DFT results

We ran MACE-MPA-0 (machine-learned potential) on ZrPd2Si3 [I4/mmm] and found that its wavenumber of the lowest-lying optical phonon at the Brillouin zone centre (negative if imaginary) is -143.2 cm-1.

When a 2D sheet of In<sub>2</sub>O is calculated with GGA-PBEsol, the wavenumber of the lowest-lying optical phonon at the Brillouin zone centre (negative if imaginary) is 50.27 cm-1.

We ran GGA-PBEsol on Au<sub>2</sub>CdGeTe<sub>4</sub> [I-42m] and found that its wavenumber of the lowest-lying optical phonon at the Brillouin zone centre (negative if imaginary) is 16.48 cm-1.

When FeCu [P4/mmm] is calculated with GGA-PBEsol, the wavenumber of the lowest-lying optical phonon at the Brillouin zone centre (negative if imaginary) is 191.1 cm-1.

When C<sub>3</sub>H<sub>5</sub>AuClN [P2<sub>1</sub>/m] (under 0.5 GPa) is calculated with MACE-MPA-0+D3(BJ) (machine-learned potential), the wavenumber of the lowest-lying optical phonon at the Brillouin zone centre (negative if imaginary) is 37.13 cm-1.

We ran MACE-MPA-0 (machine-learned potential) on MnCu<sub>4</sub>S<sub>5</sub> [I-4] and found that its wavenumber of the lowest-lying optical phonon at the Brillouin zone centre (negative if imaginary) is 75.58 cm-1.

We ran GGA-PBEsol on V<sub>2</sub>TaIr<sub>9</sub> [P4/mmm] and found that its wavenumber of the lowest-lying optical phonon at the Brillouin zone centre (negative if imaginary) is 89.40 cm-1.

We ran MACE-MPA-0 (machine-learned potential) on CaGa<sub>2</sub>GeO<sub>6</sub> [R-3] and found that its wavenumber of the lowest-lying optical phonon at the Brillouin zone centre (negative if imaginary) is 141.0 cm-1.

We ran GGA-PBEsol on Rh<sub>6</sub>PdPt [Cmmm] and found that its wavenumber of the lowest-lying optical phonon at the Brillouin zone centre (negative if imaginary) is 112.6 cm-1.

We ran rVV10 on NbCr<sub>4</sub>Al<sub>3</sub> [P4/mmm] and found that its wavenumber of the lowest-lying optical phonon at the Brillouin zone centre (negative if imaginary) is 113.9 cm-1.

We ran SevenNet-0 (machine-learned potential) on Li<sub>2</sub>Al<sub>2</sub>SiS<sub>6</sub> [Cc] and found that its wavenumber of the lowest-lying optical phonon at the Brillouin zone centre (negative if imaginary) is 54.94 cm-1.

We ran EAM (force field) on Ag<sub>7</sub>Cu [C2/m] and found that its wavenumber of the lowest-lying optical phonon at the Brillouin zone centre (negative if imaginary) is 56.38 cm-1.

We ran GGA-PBEsol on Ca<sub>2</sub>NiCu<sub>3</sub>Ga<sub>4</sub> [P-4m2] and found that its wavenumber of the lowest-lying optical phonon at the Brillouin zone centre (negative if imaginary) is 56.11 cm-1.

We ran r²SCAN+D3(BJ) on Sr<sub>4</sub>PdCuZn<sub>2</sub> [P-6m2] and found that its wavenumber of the lowest-lying optical phonon at the Brillouin zone centre (negative if imaginary) is 17.87 cm-1.

We ran MACE-MPA-0 (machine-learned potential) on Co<sub>2</sub>NiGa<sub>3</sub> [P4/mmm] (remark: doubtful: it relaxed to a cell whose proportions differ from the given one's by over 8%) and found that its wavenumber of the lowest-lying optical phonon at the Brillouin zone centre (negative if imaginary) is 106.4 cm-1.

We ran rVV10 on C4H10O [P1] (at 3 GPa) and found that its wavenumber of the lowest-lying optical phonon at the Brillouin zone centre (negative if imaginary) is 82.68 cm-1.

We ran GGA-PBEsol on cubic perovskite CaNbO3 [Pm-3m] and found that its wavenumber of the lowest-lying optical phonon at the Brillouin zone centre (negative if imaginary) is -93.59 cm-1.

When hcp Ru [P6<sub>3</sub>/mmc] is calculated with GFN1-xTB (tight binding), the wavenumber of the lowest-lying optical phonon at the Brillouin zone centre (negative if imaginary) is 157.4 cm-1.

We ran HSE06 hybrid DFT on AgSn<sub>4</sub> [Ccce] and found that its wavenumber of the lowest-lying optical phonon at the Brillouin zone centre (negative if imaginary) is 15.10 cm-1.

We ran r2SCAN meta-GGA on delta-VPO<sub>5</sub> (uniaxial strain ε = +2% along [001]) and found that its wavenumber of the lowest-lying optical phonon at the Brillouin zone centre (negative if imaginary) is 31.75 cm-1, its orientationally averaged electronic relative permittivity ε<sub>r</sub>,∞ is 3.860, its polarization-averaged long-wavelength refractive index is 1.965 and its linear birefringence (e-ray index minus o-ray index) is 0.183.

We ran SevenNet-l3i5 (machine-learned potential) on Be<sub>2</sub>HgZn<sub>2</sub>Se<sub>5</sub> [R3m] and found that its wavenumber of the lowest-lying optical phonon at the Brillouin zone centre (negative if imaginary) is 25.28 cm-1.

We ran MACE-MPA-0 (machine-learned potential) on ordered Mg<sub>2</sub>SnS<sub>0.5</sub>Te<sub>2.5</sub> [P3m1] and found that its wavenumber of the lowest-lying optical phonon at the Brillouin zone centre (negative if imaginary) is 28.63 cm-1.

We ran GGA-PBEsol on InAlS<sub>3</sub> [P6<sub>3</sub>/mmc] (-1% isotropic strain within the (10-10) plane) and found that its wavenumber of the lowest-lying optical phonon at the Brillouin zone centre (negative if imaginary) is 48.59 cm-1.

When Au<sub>3</sub>Ni<sub>5</sub> [I-4m2] is calculated with GGA-PBEsol, the wavenumber of the lowest-lying optical phonon at the Brillouin zone centre (negative if imaginary) is 81.99 cm-1.